DFT results

formula, space group, method, remark, electron band mass [mₑ]
Mg2Al2S3Te2, "P-3m1, trigonal", rev-vdW-DF2, -, 0.34
PdPtSn2S8, P-1, rVV10, doubtful: it relaxed to a cell whose proportions differ from the given one's by over 8%, 0.60
Cu2CdSnSe2S2, Fmm2, r2SCAN+D3(BJ)+SOC, doubtful: the gap is so narrow that the bands may be inverted, 0.07
MgZnHg2O4, "P-1, triclinic", AM05, -, 0.46
Pb2Sn2HgSe5, Cm, GGA-PBEsol, doubtful: the gap is so narrow that the bands may be inverted, 0.17
Mn3Mg2STe4, "R3m, rhombohedral", r2SCAN+rVV10, not the ground state, 0.17
YGaTe2, Amm2, MS-PBEl, -, 0.09
Zn2Cd3Te5, I-4m2, GGA-PBEsol, -, 0.07
Ga4PAsSb2, "Pmm2, orthorhombic", r2SCAN meta-GGA, -, 0.05
Rb2Na2Mg3ZnAs4, Fmm2, r2SCAN meta-GGA, -, 0.15
MgAu2GeS2Se2, "C2, monoclinic", r2SCAN meta-GGA, doubtful, 0.35
SnHg2ZnS4, "I-42m, tetragonal", GGA-PBEsol, -, 0.48
lithium indium sulfide, "I41/amd, tetragonal", r2SCAN meta-GGA, -, 0.48
Mg2SnSiAs4, "I-4, tetragonal", LAK, -, 0.14
KTlH2F4, I422, r2SCAN meta-GGA, -, 0.93
Ca4Mg2Te5S, "C2/m, monoclinic", HSE06 hybrid DFT, doubtful, 0.38
Al2B2As3P, "Pm, monoclinic", r2SCAN+D3(BJ)+SOC, doubtful, 0.36
In2Ga3PAs4, "R3m, rhombohedral", HSEsol, -, 0.06
GaBrI2, "P-1, triclinic", r2SCAN+D3(BJ), -, 1.05
Mg3Zn2Se2Te3, "Imm2, orthorhombic", r2SCAN meta-GGA, -, 0.19
GaBAl4N6, Cm, DFT-LDA, -, 0.38
RbMgAuTe2, "Cmme, orthorhombic", SOGGA, doubtful, 0.42
Fr6Se2IBr, "P-6m2, hexagonal", r2SCAN+D4, -, 0.31
BaSe2S, "Cc, monoclinic", EV93, -, 1.23